| Compound | Symmetry | Case | Theory | Remark | Result |
|---|---|---|---|---|---|
| trigonal Al4AsIn2P5 | P3m1 | on the lattice of In2Al4P5Sb | optB88-vdW | - | calculated smallest direct gap 1.238 eV |
| orthorhombic CrHf2N3 | Immm | +1.5% biaxial strain in the (001) plane | r²SCAN | without LO-TO splitting | highest zone-center phonon 626 cm⁻¹ |
| Zn4GaGe | Pmmm | - | PET-OMat-S (machine-learned potential) | doubtful: it relaxed to a cell whose proportions differ from the given one's by over 8% | shear modulus (Hill average) 11.66 GPa; Young's modulus (Hill average) 32.83 GPa; Poisson's ratio (Hill average) 0.408; longitudinal speed of sound in a polycrystal 3.388 km/s; transverse speed of sound in a polycrystal 1.334 km/s; elastic Debye temperature 174.8 K |
| trigonal CrF6Sr | P312 | - | PET-OMat-S (machine-learned potential) | without LO-TO splitting | highest zone-center phonon 586 cm⁻¹ |
| monoclinic S4TeZr | P2/m | - | r²SCAN+D3(BJ) | - | mean distance from the Zr site to its 6 nearest neighbours 2.578 Å |
| HfTiO6 | Pm | - | AK13 | doubtful | electron effective mass 4.01 electron masses |
| monoclinic Br2Cl4KNaTe | C2 | - | PET-OMAD-S (machine-learned potential) | - | formation energy -1.2 eV per atom |
| rhombohedral Al3InPSb3 | R3m | - | r²SCAN | without LO-TO splitting | highest zone-center phonon 422 cm⁻¹ |
| orthorhombic AsIn6Sb5 | Pmm2 | - | HSE06 | - | calculated band gap 0.2 eV |
| Ge7C | Pm | - | MACE-MPA-0 (machine-learned potential) | - | bulk modulus 72 GPa |
| rhombohedral Ge3Lu4O14Si | R-3m | - | PBEsol | - | volume 10 Å³ per atom |
| trigonal NbO6SbSr | P312 | - | rSCAN | - | calculated band gap 3.3 eV |
| monoclinic COSn4 | P2/m | - | MS0 | - | formation energy 0.2 eV per atom |
| tetragonal Br2FrNa2ORb | I4mm | - | r²SCAN | - | volume 30 Å³ per atom |
| TiAuAl | F-43m | - | PBEsol | - | electron effective mass 0.59 electron masses |
| monoclinic CGeSi8Sn2 | Cm | - | LDA | doubtful: it includes the strain energy of another functional's geometry | formation energy 0.2 eV per atom |